Simulation summary

Silicon substituting for aluminum in YAG (yttrium aluminium garnet) (Ia-3d) (24d site, 4-fold O coordination, mean distance 1.77 Å) was studied in hybrid DFT (HSE06), where its nearest-neighbor Si-O distance (charge state +1) equals 1.64 Å, its Si off-site displacement, q = +1 equals 0.00 Å, its nearest-neighbor Si-O distance (charge state 0) equals 1.64 Å and its Si off-site displacement, q = 0 equals 0.02 Å.
Silicon substituting for zirconium in HfZrO4 (hafnium zirconate) (P2_1) (ordered phase of the alloy) was studied in DFT (r2SCAN) (remark: this charge state isn't settled), where its nearest-neighbor Si-O distance (charge state +2) equals 1.68 Å and its Si off-site displacement, q = +2 equals 0.24 Å.
Silicon substituting for oxygen in m-zirconium(IV) oxide (4e Wyckoff site with mixed coordination by zirconium (3) and oxygen (1), ⟨d⟩ = 2.21 Å over all neighbours) was studied in DFT (r2SCAN), where its nearest-neighbor Si-O distance (charge state 0) equals 1.76 Å, its Si off-site displacement, q = 0 equals 1.27 Å, its nearest-neighbor Si-Zr distance (charge state -2) equals 2.44 Å and its Si off-site displacement, q = -2 equals 1.13 Å.